Calculated properties

crystal, symmetry, case, theory, remark, result
"HfO2(-111) (monoclinic, hydroxylated, 2.3 terminal OH nm⁻² + 2.3 bridging OH nm⁻²)", -, "O atom (bonded to C, and to Hf of the surface) of intact adsorbed benzaldehyde, at a coverage of 0.76/nm²", PBEsol ΔSCF on r2SCAN+rVV10 geometries, not checked against measurements, core-level O 1s binding-energy shift (relative to O bonded to C in gaseous benzaldehyde) 0.48 eV
a-In–Ga–Zn–O with cation ratio In:Ga:Zn = 1:1:2, -, "O atom (bonded to 1 Ga and 3 Zn at 1.91 to 2.03 Å), quenched, defect-free, sample ID 1", HSE06 on r2SCAN geometries, "such values missed their lab check; a learned potential made the glass; the sign means little, as η is near 1", quadrupole coupling C_Q of ¹⁷O 3.79 MHz
"freestanding (001)-oriented Hf0.5Zr0.5O2 thin film 8 cation layers thick, cut from the ferroelectric orthorhombic Pca2_1 phase", -, "c is the polar axis, cation planes alternate between Hf and Zr, top and bottom surfaces each have 2 O replaced by 2 × 2 F per cell (26 Å²), face names follow the as-cut polarization", r2SCAN+rVV10, "not checked against measurements; the film left that phase as it relaxed, and what it became depends on the search", mean bond length in cation layer 7 (counted from the polarization's positive face) 2.121 Å; mean bond length in cation layer 8 (counted from the polarization's positive face) 2.086 Å
amorphous SiO2 with 4.1 OH/nm², -, "inhibitor layer of aniline (bound by aniline + OH* → C6H6N* + H2O), 1.45 nm² supercell", optB88-vdW//r2SCAN+rVV10, r2SCAN+rVV10 missed its lab check on layers' densities and losses; one patch of a glass that a learned potential made; the slab has a lower form; this layer may not form, reaction energy per added molecule (from 0 to 0.7 per nm²) -0.07 eV; reaction energy per added molecule (from 0.7 to 1.4 per nm²) 0.00 eV; reaction energy per added molecule (from 1.4 to 2.1 per nm²) -0.05 eV; reaction energy per added molecule (from 2.1 to 2.8 per nm²) 0.12 eV
SiI2N(C(CH3)(NCH3))(CH3) adsorbed on Si-terminated MnP-type RhSi(011) (axes b < a < c), -, -, rev-vdW-DF2, "this method missed its lab check; some starts fell apart, so it may be short-lived", "formation energy (against CH4(g), NH3(g), SiH4(g), HI(g) and H2(g)) -0.28 eV"
amorphous InGaZnO4 (cooled at 270 K/ps), -, "O atom (bonded to 2 Ga and 2 Zn; 3.60 Å from the defect) at an O vacancy holding one H (charge -1; as H on metal; the missing O was bonded to 1 In, 1 Ga and 2 Zn; nearest metals Zn at 1.8 Å, In at 2.0 Å, Ga at 2.2 Å, Zn at 2.3 Å and In at 3.4 Å)", HSE06 on r2SCAN geometries, "such values missed their lab check; a learned potential made the glass; it may ionize in a larger cell; metals trap two of the electrons, and in HSE06 such forms are almost never as stable as charge +1; includes a lasting rearrangement of the glass", quadrupole coupling C_Q of ¹⁷O 4.52 MHz
rupture of the Ge–H bond of the Ge model cluster GeH(GeH3)2–H by HF(aq), -, "6 more waters included explicitly, 1 mol dm⁻³ etchant, proceeds directly with no adduct", LC-ωPBE-D3(BJ)/SMD//B3LYP-D4, this method missed its lab check; ωB97M-V's barriers for Ge and SiGe are far above those from measured etch rates, "Gibbs energy barrier at 25 °C (largest rise from the reactants or any minimum reached first) 141.2 kJ/mol; log10 of the Eyring rate per bond in s⁻¹ (25 °C, 1 mol/L of etchant) -12.0"
bare Ru(0001), -, "reaction [CHO2]* + HfCl4 → Cl* + [CHO2]HfCl3* at a full inhibitor layer of HCOOH (bound by HCOOH → CHO2* + ½ H2; 7.6 per nm²), less one molecule per cell,, 1.57 nm² cell, gas at 10 Pa", transition-state theory on optB88-vdW//r2SCAN+rVV10, not checked against measurements; with estimated vibrations, "Arrhenius activation energy of the reaction from the adsorbed state (250 °C) 0.33 eV; log10 of the rate constant of the reaction from the adsorbed state in s⁻¹ (250 °C) 9.9; log10 of the reverse rate constant in s⁻¹ (250 °C) 12.7; log10 of the forward rate per site in s⁻¹, ignoring the reverse reaction (250 °C) 4.1"
reaction ScCp3(g) + 3/2 [Al(N(CH3)2)3]2(g) → Al3Sc(s) + 9 CH3NCH2(g) + 15/2 C2H2(g) + 9/2 H2(g), -, -, r2SCAN+rVV10//rev-vdW-DF2, "this method missed its lab check, putting depositions too far uphill", electronic reaction energy 35.62 eV; reaction free energy with each gas at 1 bar (200 °C) 18.96 eV; reaction free energy with each gas at 1 bar (300 °C) 15.99 eV; reaction free energy with each gas at 1 bar (400 °C) 13.00 eV
the gas-phase dissociative ionization e⁻ + Al(tBu) → Al⁺ + tBu + 2 e⁻, -, -, ωB97M-V//ωB97X-D3(BJ), not checked against measurements, thermochemical threshold energy at 0 K 8.17 eV
a single Co adatom on bare TiC(100), -, -, r2SCAN+rVV10, -, distance to the nearest C atom (at the easiest hop's saddle) 1.86 Å; height above the clean surface's outermost atom (at the easiest hop's saddle) 1.67 Å; Bader charge (at the easiest hop's saddle) 0.30 e; magnitude of its Hirshfeld spin moment (at the easiest hop's saddle) 1.89 μB
the reaction Mo(acac)2* → Mo(CH3C(O)CHC(CH2)O)(acac)* + H* on Mo(321), -, acac: acetylacetonate, harmonic transition-state theory on rev-vdW-DF2, this method missed its lab check on barriers, "log10 of the forward rate constant in s⁻¹ (200 °C) 12.9; log10 of the forward rate constant in s⁻¹ (300 °C) 13.0; log10 of the forward rate constant in s⁻¹ (400 °C) 13.1; log10 of the backward rate constant in s⁻¹ (300 °C, per site at unit coverages) 5.0"
amorphous In-Ga-O with In:Ga = 3:1, -, "In atom (bonded to 5 O; 2.83 Å from the defect) at an O vacancy (charge 0; the missing O was bonded to 3 In; nearest metals In at 1.8 Å, In at 2.2 Å, In at 2.3 Å, In at 2.8 Å and Ga at 3.8 Å)", LAK on r2SCAN geometries, "such values missed their lab check, which had only other elements; a learned potential made the glass; the sign means little, as η is near 1", quadrupole coupling C_Q of ¹¹⁵In 69 MHz
the aqueous cleavage of the Si-O bond of Si(OSiH3)(OH)2-OSiH3 (a cluster model of SiO2) by H2SO4, -, "3 further explicit waters, etchant at 1 mol/L, its parts already together, an alternative to the lowest path found, associative path", ωB97M-V/SMD//B3LYP-D4, this method missed its lab check, Gibbs energy barrier at 25 °C (largest rise from the reactants or any minimum reached first) 88.5 kJ/mol
wurtzite AlN, P63mc, "interstitial O, charge -1, spin 1/2, about Cs symmetry, nucleus: Al with 4 N at 1.84 to 1.89 Å, 3.68 Å from the atom with the most spin, mean of 2 alike", r2SCAN on HSE06 geometries, this charge is never the stable one; the isotropic part lacks core polarization, isotropic ²⁷Al hyperfine coupling a 1.84 MHz; axial ²⁷Al hyperfine coupling b (A∥ = a + 2b) 1.15 MHz
beta-gallia, C2/m, "H–C complex (H_i–C_O), -1 charge state, 3-fold coordinated O site, Cs symmetry", HSE06 at r2SCAN's lattice, -, bond length C-H (at the defect) 1.082 Å